MnZr2Al (space group Fm-3m) by PW91 -> DOS near EF (about ±0.2 eV) 0.496 states/eV per atom, average Fermi velocity 2.433 10⁵ m/s, largest local spin magnetic moment μ_spin 0.000 μB